Simulation summary

With HSE, we obtain for the C interstitial in alpha-quartz SiO2 (charge -1, spin 1/2, about C1 symmetry, nucleus: O with 2 Si at 1.60 to 1.63 Å, 2.83 Å from the atom with the most spin) a principal ¹⁷O hyperfine value (smallest in size) of -8.81 MHz, a principal ¹⁷O hyperfine value (middle in size) of -8.91 MHz, a principal ¹⁷O hyperfine value (largest in size) of -14.7 MHz and a core-polarization part of the isotropic ¹⁷O hyperfine coupling of 1.20 MHz.
With HSE, we obtain for O-site F neighboring the F interstitial in baddeleyite-type HfO2 (charge -1, spin 1/2, on the O site with 3 Hf at a mean 2.08 Å, about C1 symmetry, nucleus: O with 4 Hf at 2.12 to 2.30 Å, 2.12 Å from the atom with the most spin) a principal ¹⁷O hyperfine value (smallest in size) of 2.22 MHz, a principal ¹⁷O hyperfine value (middle in size) of 3.15 MHz, a principal ¹⁷O hyperfine value (largest in size) of -14.0 MHz and a core-polarization part of the isotropic ¹⁷O hyperfine coupling of 3.07 MHz.